First-principles data

## unfunctionalized (10-10) face of ZnO in the wurtzite structure, surface O atom (bonded to 2 Zn, and to Si of the adsorbate; 0.2 Å above the adsorbate-free surface's top heavy atom) beside reacted SiH2I2 (split into H2ISi (on O and Zn) and I (on Zn)), θ = 0.75 nm⁻²
PBEsol ΔSCF on r²SCAN+rVV10 geometries results
remark: its lab check passed, but had no case like this; other products may be lower
O 1s binding energy (referenced to the vacuum level of the adsorbate-free surface, calibrated to one measured line): 536.61 eV
O 1s core-level shift with respect to the substrate line: 0.99 eV